1. Ag2CuSn (Pmmm): r²SCAN mean atomic volume 17 Å^3/atom
2. antiperovskite Co₃InN: AM05+U mean atomic volume 11 Å^3/atom